According to HSE06, a neutral Y-on-La antisite in LaYO3 [P-6m2] (45-atom cell, from the pure elements) (remark: doubtful: it includes the strain energy of another functional's geometry) has an E_f of -0.40 eV.